Simulation summary

CaCrMnP2 in I-4m2 by DFT (r2SCAN) (remark: doubtful: it relaxed to a cell whose proportions differ from the given one's by over 8%) => DOS near E$_{F}$ (about ±0.2 eV) 0.501 states/eV per atom, spin polarisation near the Fermi level -27.99 %, largest on-site spin moment 2.683 μ_B
palladium nickel silicide PdNiSi$_{2}$ in P4/mmm, No. 123 by MS-PBEl => DOS near E$_{F}$ (about ±0.2 eV) 0.340 states/eV per atom, mean Fermi velocity ⟨v$_{F}$⟩ 6.659 10⁵ m/s
CaMg6La in P-6m2 by WC => DOS near E$_{F}$ (about ±0.2 eV) 0.883 states/eV per atom
BaZnGa$_{2}$Al intermetallic in I$\bar{4}$m2, No. 119, uniaxial strain ∥ [001]: -1% by hybrid DFT (HSE06) => DOS near E$_{F}$ (about ±0.2 eV) 0.280 states/eV per atom, energy relative to the unstrained structure 0.547 meV/atom, σ$_{uniaxial}$ (tensile > 0) -0.774 GPa